Calculated properties

An O atom (bonded to 4 Zn at 1.89 to 1.97 Å) in amorphous Ga-Zn oxide (Ga:Zn = 1:2) (defect-free, quenched sample 6) was studied in LAK on r²SCAN geometries (remark: such values missed their lab check; a learned potential made the glass), where its ¹⁷O quadrupolar coupling constant C_Q equals -1.79 MHz.
Within HSE06, the V_{Zn}–W_{In} pair in ZnGaInO₄ in P2/m (Ga and Zn ordered in rows, charge 0, spin 1/2, on the In site with 6 O at a mean 2.19 Å, about C1 symmetry, nucleus: In with 6 O at 2.16 to 2.21 Å, 3.48 Å from the atom with the most spin) (remark: sensitive to the k-mesh; rough, as it's sensitive to the k-mesh; the isotropic part lacks core polarization) is found to have an A_iso(¹¹⁵In) of 114 MHz and an anisotropic ¹¹⁵In hyperfine interaction constant b (A∥ = a + 2b) of 1.87 MHz.
Within G0W0 from r²SCAN + r²SCAN+rVV10 relaxation energies, Sb on Se's site in MgZnSe2 in P-4m2 (an ordered alloy) (remark: a charge may not be stable; an unsure finite-size correction; the host's gap may be too narrow; not converged with the cell's size; not checked against measurements) is found to have a (3+/2+) charge transition level above the VBM of 0.61 eV.
Within PBEsol on HSE06 geometries, an O vacancy (charge 0; 1.5 Å into the amorphous SiO2 from the interface at the C face (000-1) of 4H-SiC; nearest its centre are Si at 1.4 Å, Si at 1.5 Å and O at 2.4 Å) in a stack of nitrided 4H-SiC/SiO₂ stack with (0001) and (000-1) interfaces (remark: atoms' shifts narrowly missed their lab check; one small model of the interface) is found to have a defect-induced Si 2p core-level binding-energy shift without final-state effects, for an individual atom 3.9 Å from the defect centre of 0.05 eV, a defect-induced Si 2p core-level binding-energy shift without final-state effects, for an individual atom 4.0 Å from the defect centre of 0.05 eV and a defect-induced N 1s core-level binding-energy shift without final-state effects, for an individual atom 4.0 Å from the defect centre of 0.00 eV.